DFT results

## ZnCr5N4 (No. 63)
r2SCAN meta-GGA results
V/N: 10 Å³/atom

## CrMnAsF (No. 59)
r²SCAN+rVV10 results
V/N: 16 Å³/atom

## Mn4B (No. 221)
r2SCAN meta-GGA results
V/N: 13 Å³/atom

## AlTiTaO6 (No. 102)
r2SCAN meta-GGA results
V/N: 10 Å³/atom